Simulation summary

Calculations on an O atom (neighbours Zn at 1.91 Å (which has 4 O), Zn at 1.95 Å (3 O), Zn at 2.05 Å (4 O), In at 2.23 Å (5 O); 2.68 Å from the defect) at an O vacancy (charge 0; the missing O was bonded to 2 In, 1 Ga and 1 Zn; nearest metals Ga at 1.6 Å, In at 1.9 Å, Zn at 2.0 Å, In at 2.3 Å and In at 3.6 Å) in a-InGaZnO₄ cooled at a rate of 270 × 10¹² K/s (broadening = 1 eV, energy calibrated to expt. ZnO peak) with r²SCAN with half a core hole (remark: not checked against measurements; a learned potential made the glass) yield an O K-edge absorption cross section at the 1st of 2 peaks of 1.36 Mb and an O K-edge XAS intensity at the top of peak 2 of 2 (as a cross section) of 0.46 Mb. With LAK with a full core hole on r²SCAN geometries, we obtain for an O atom (neighbours Zn at 1.92 Å (which has 5 O), In at 2.07 Å (5 O), In at 2.10 Å (6 O)) in amorphous In-Ga-Zn-O (In:Ga:Zn = 3:1:2) (defect-free quenched configuration #1, spectral broadening 1 eV, measured ZnO peak used as the energy calibration standard) (remark: not checked against measurements; a learned potential made the glass) an O K-edge absorption cross section at the 1st of 4 peaks of 0.73 Mb, an O K-edge XAS intensity at the top of peak 2 of 4 (as a cross section) of 0.81 Mb, an oxygen K-edge X-ray absorption cross section at peak 3 of 4 of 0.39 Mb and an oxygen K-edge X-ray absorption cross section at peak 4 of 4 of 0.49 Mb. Calculations on an O atom (neighbours Zn at 1.93 Å (which has 4 O), Zn at 1.97 Å (3 O), In at 2.18 Å (5 O), In at 2.34 Å (5 O); 2.77 Å from the defect) at an O vacancy (charge 0; the missing O was bonded to 2 In and 1 Zn; nearest metals Zn at 1.7 Å, In at 1.7 Å, In at 2.1 Å, In at 3.2 Å and In at 3.4 Å) in amorphous In-Zn-O with In:Zn = 1:1 (broadening = 1 eV, energy calibrated to expt. ZnO peak) with r²SCAN with half a core hole (remark: not checked against measurements; a learned potential made the glass) yield an O K-edge absorption cross section at the 1st of 3 peaks of 0.94 Mb, an O K-edge XAS intensity at the top of peak 2 of 3 (as a cross section) of 1.00 Mb and an oxygen K-edge X-ray absorption cross section at peak 3 of 3 of 0.64 Mb. With r²SCAN with half a core hole, we obtain for an O atom (neighbours In at 2.06 Å (which has 5 O), In at 2.12 Å (5 O), In at 2.14 Å (5 O); 2.24 Å from the defect) at an O vacancy (charge +2; the missing O was bonded to 4 In; nearest metals In at 2.3 Å, In at 2.3 Å, In at 2.5 Å, In at 2.6 Å and Ga at 3.7 Å) in amorphous In-Ga-Zn-O (In:Ga:Zn = 4:1:1) (broadening = 1 eV, energy calibrated to expt. ZnO peak) (remark: not checked against measurements; a learned potential made the glass) an O K-edge absorption cross section at the 1st of 3 peaks of 1.20 Mb, an O K-edge XAS intensity at the top of peak 2 of 3 (as a cross section) of 0.86 Mb and an oxygen K-edge X-ray absorption cross section at peak 3 of 3 of 0.60 Mb. With r²SCAN with a full core hole, we obtain for an O atom (neighbours Zn at 1.89 Å (which has 4 O), Zn at 1.98 Å (4 O), In at 2.08 Å (6 O), In at 2.32 Å (6 O)) in amorphous In-Ga-Zn-O (In:Ga:Zn = 5:1:3) (defect-free quenched configuration #3, spectral broadening 1 eV, measured ZnO peak used as the energy calibration standard) (remark: not checked against measurements; a learned potential made the glass) an O K-edge absorption cross section at the 1st of 3 peaks of 0.84 Mb, an O K-edge XAS intensity at the top of peak 2 of 3 (as a cross section) of 0.80 Mb and an oxygen K-edge X-ray absorption cross section at peak 3 of 3 of 0.77 Mb. Calculations on an O atom (neighbours Ga at 1.83 Å (which has 4 O), Ga at 1.83 Å (5 O), Zn at 1.89 Å (4 O)) in amorphous In-Ga-Zn-O (In:Ga:Zn = 1:3:2) (defect-free quenched configuration #4, spectral broadening 1 eV, measured ZnO peak used as the energy calibration standard) with LAK with a full core hole on r²SCAN geometries (remark: not checked against measurements; a learned potential made the glass) yield an O K-edge absorption cross section at the 1st of 2 peaks of 1.38 Mb and an O K-edge XAS intensity at the top of peak 2 of 2 (as a cross section) of 0.66 Mb. Calculations on an O atom (neighbours Ga at 1.87 Å (which has 4 O), Zn at 2.06 Å (4 O), In at 2.16 Å (6 O), In at 2.26 Å (5 O)) in amorphous In-Ga-Zn-O (In:Ga:Zn = 5:1:6) (defect-free quenched configuration #2, spectral broadening 1 eV, measured ZnO peak used as the energy calibration standard) with r²SCAN with half a core hole (remark: not checked against measurements; a learned potential made the glass) yield an O K-edge absorption cross section at the 1st of 3 peaks of 0.90 Mb, an O K-edge XAS intensity at the top of peak 2 of 3 (as a cross section) of 0.89 Mb and an oxygen K-edge X-ray absorption cross section at peak 3 of 3 of 1.07 Mb. Calculations on an O atom (neighbours Ga at 1.88 Å (which has 5 O), Zn at 1.93 Å (4 O), In at 2.11 Å (6 O)) in amorphous In-Ga-Zn-O (In:Ga:Zn = 4:2:3) (defect-free quenched configuration #3, spectral broadening 1 eV, measured ZnO peak used as the energy calibration standard) with r²SCAN with a full core hole (remark: not checked against measurements; a learned potential made the glass) yield an O K-edge absorption cross section at the 1st of 3 peaks of 0.85 Mb, an O K-edge XAS intensity at the top of peak 2 of 3 (as a cross section) of 0.73 Mb and an oxygen K-edge X-ray absorption cross section at peak 3 of 3 of 0.57 Mb. Calculations on an O atom (neighbours Ga at 1.85 Å (which has 4 O), Ga at 1.95 Å (6 O), Ga at 2.00 Å (6 O)) in amorphous form of Ga₂O₃ (defect-free quenched configuration #2, spectral broadening 1 eV, measured ZnO peak used as the energy calibration standard) with LAK with a full core hole on r²SCAN geometries (remark: not checked against measurements; a learned potential made the glass) yield an O K-edge absorption cross section at the 1st of 3 peaks of 1.41 Mb, an O K-edge XAS intensity at the top of peak 2 of 3 (as a cross section) of 0.83 Mb and an oxygen K-edge X-ray absorption cross section at peak 3 of 3 of 0.81 Mb. Calculations on an O atom (neighbours Ga at 1.79 Å (which has 4 O), Zn at 1.89 Å (4 O), Zn at 1.97 Å (5 O)) in amorphous In-Ga-Zn-O (In:Ga:Zn = 1:3:6) (defect-free quenched configuration #2, spectral broadening 1 eV, measured ZnO peak used as the energy calibration standard) with r²SCAN with a full core hole (remark: not checked against measurements; a learned potential made the glass) yield an O K-edge absorption cross section at the 1st of 2 peaks of 1.27 Mb and an O K-edge XAS intensity at the top of peak 2 of 2 (as a cross section) of 0.46 Mb. With r²SCAN with half a core hole, we obtain for an O atom (of a hydroxyl; neighbours Ga at 1.94 Å (which has 5 O), In at 2.18 Å (6 O), In at 2.54 Å (6 O); H at 1.022 Å; 1.02 Å from the defect) at interstitial H (charge +1; as a hydroxyl; nearest metals Ga at 2.4 Å, Ga at 2.5 Å, In at 2.5 Å, In at 2.6 Å and Ga at 3.1 Å) in amorphous In-Ga-O with In:Ga = 1:1 (broadening = 1 eV, energy calibrated to expt. ZnO peak) (remark: not checked against measurements; a learned potential made the glass) an O K-edge absorption cross section at the 1st of 2 peaks of 0.99 Mb and an O K-edge XAS intensity at the top of peak 2 of 2 (as a cross section) of 1.44 Mb. With r²SCAN with half a core hole, we obtain for an O atom (neighbours Ga at 1.87 Å (which has 4 O), Zn at 1.96 Å (4 O), Zn at 1.99 Å (4 O), Zn at 2.12 Å (4 O); 3.94 Å from the defect) at an O vacancy (charge +2; the missing O was bonded to 2 In and 2 Zn; nearest metals In at 2.0 Å, Zn at 2.4 Å, In at 2.5 Å, Zn at 3.2 Å and Zn at 3.3 Å) in amorphous In-Ga-Zn oxide (In:Ga:Zn = 1:1:2) (1 eV broadening, energy scale calibrated to ZnO's measured peak) (remark: not checked against measurements; a learned potential made the glass; includes a lasting rearrangement of the glass) an oxygen K-shell absorption cross-section σ at the spectrum's only peak of 1.34 Mb.